Within SevenNet-0 (machine-learned potential), the (110) face of Mg₄CuO₅ (I4/mmm, tetragonal) (slab thickness = 8.4 Å) is found to have a γ_surf of 0.71 J m⁻².
The neutral Ni vacancy in PtNiCu₂ (P4/mmm, tetragonal) (32 atoms per supercell) was studied in PBEsol, where its density of electronic states g(E) within roughly 0.4 eV on either side of the Fermi level equals 1.271 states/eV per atom, its net spin magnetisation per cell equals 0.002 Bohr magnetons and its max. atomic spin moment m_s equals 0.001 Bohr magnetons.